Simulation summary

## SiH3(NiPr2) adsorbed on hydroxylated monoclinic HfO2(-111) with 2.3 × 10¹⁴ terminal and 2.3 × 10¹⁴ bridging OH per cm², non-dissociative adsorption, θ = 0.76 nm⁻²
r2SCAN+rVV10 results
shortest H-Hf bond length between adsorbate and surface: 2.06 Å
shortest Si-O bond length between adsorbate and surface: 1.72 Å
closest H···N hydrogen-bonding contact, surface O-H as donor: 1.67 Å
largest Δr(Si–H) upon adsorption: 0.220 Å
largest Δr(Si–N) upon adsorption: 0.042 Å
largest Δr(C–N) upon adsorption: 0.023 Å